Crystal  System  Functional  Remark  ¹¹⁵In isotropic hyperfine coupling constant [MHz]  ¹¹⁵In hyperfine coupling tensor principal component (smallest in magnitude) [MHz]  Principal ¹¹⁵In hyperfine coupling constant of intermediate magnitude [MHz]  ¹¹⁵In A-tensor principal value (largest by absolute value) [MHz]
InGaZnO₄ quenched into the amorphous state at 3 K ps⁻¹  In atom (neighbours O at 2.06, 2.10, 2.11 and 2.13 Å; nearest metal Zn at 3.21 Å; 4.26 Å from the defect) at an O vacancy (charge +1; the missing O was bonded to 1 Ga and 2 Zn; nearest metals Ga at 1.5 Å, Zn at 2.0 Å, Zn at 2.0 Å, Ga at 2.9 Å and Ga at 3.0 Å)  LAK on r²SCAN geometries  not checked against measurements; a learned potential made the glass; the isotropic part lacks core polarization; this form is never the stable one in HSE06  159  156  157  165